{"formula": "heavily beryllium-doped 4H-SiC (P6_3mc) with 1.56% silicon-site substitution (7.6×10²⁰ cm⁻³)", "case": "charge-neutral periodic doping, hexagonal site bonded to 4 carbon atoms, cell fixed to the undoped r2SCAN lattice, dopant site symmetry 3m, no spin-orbit interaction", "xc": "TASK on r2SCAN geometries", "remark": "not checked against measurements; another form is close in energy, and other methods may prefer it; its carriers are neither clearly free nor bound", "host-core-aligned shift of the conduction band minimum (CBM) with doping [eV]": 0.077, "CBM spectral weight [%]": 99, "fraction of the conduction band edge state on beryllium [%]": 0.1, "CB edge exchange splitting (minority spin minus majority spin) [eV]": 0.005}
{"formula": "cubic BN (F-43m) doped with Zn on 6.25% of the B sites (5.3×10²¹ cm⁻³)", "case": "regularly spaced neutral dopants, constrained to the pristine r2SCAN cell, no SO coupling", "xc": "HSE06 on r2SCAN geometries", "remark": "not checked against measurements; its carriers are neither clearly free nor bound", "host-core-aligned shift of the conduction band minimum (CBM) with doping [eV]": 0.238, "CBM spectral weight [%]": 93, "fraction of the conduction band edge state on zinc [%]": 9.2}
{"formula": "HfS2 (P-3m1) with P on 2.08% of the S sites (6.2×10²⁰ cm⁻³)", "case": "bulk layered crystal, periodic array of neutral dopants, at the undoped r2SCAN+rVV10 lattice, no spin-orbit coupling", "xc": "LAK on r2SCAN+rVV10 geometries", "remark": "not checked against measurements", "host-core-aligned shift of the conduction band minimum (CBM) with doping [eV]": 0.021, "CBM spectral weight [%]": 99, "fraction of the conduction band edge state on phosphorus [%]": 0.3, "CB edge exchange splitting (minority spin minus majority spin) [eV]": 0.012}
{"formula": "P-substituted InGaZnO4 (R3m, 11.1% of the Zn sublattice, 1.4×10²¹ cm⁻³)", "case": "crystalline, separate Ga and Zn layers, periodic dopants (q = 0, site sym. m), undoped r2SCAN cell, w/o SOC", "xc": "LAK on r2SCAN geometries", "remark": "not checked against measurements; the host is distorted throughout the cell; another form is close in energy, and other methods may prefer it", "host-core-aligned shift of the conduction band minimum (CBM) with doping [eV]": 0.292, "CBM spectral weight [%]": 66, "fraction of the conduction band edge state on phosphorus [%]": 10}
{"formula": "Mg-doped BP (F-43m, 6.7×10²⁰ cm⁻³, 1.56% of B sites substituted)", "case": "periodically repeated neutral dopants, lattice constants fixed at the undoped r2SCAN values, no SOC", "xc": "LAK on r2SCAN geometries", "remark": "not checked against measurements; its carriers are neither clearly free nor bound", "host-core-aligned shift of the conduction band minimum (CBM) with doping [eV]": 0.041, "CBM spectral weight [%]": 96, "fraction of the conduction band edge state on magnesium [%]": 0.4}